At the DD-PBE0 on HSE06 geometries level, Hf-site B in monoclinic hafnia (P2_1/c, No. 14) (charge 0, spin 1/2, about C1 symmetry, nucleus: Hf with 7 O at 2.03 to 2.25 Å, 4.22 Å from the atom with the most spin) (remark: the isotropic part lacks core polarization) shows an isotropic hyperfine coupling constant of ¹⁷⁷Hf of 31.3 MHz and a ¹⁷⁷Hf anisotropic hyperfine parameter b (A∥ = a + 2b) of 5.06 MHz.